Computed values

r2SCAN+rVV10 gives InCrO3 (Pna21) (remark: doubtful: it includes the strain energy of another functional's geometry) an energy of formation of -2.16 eV/atom.